Computed values

Q: What does DFT (PBEsol) give for α-quartz SiO2 in P3221?
A: The structural energy difference relative to the C2221 form is -24.30 meV/atom.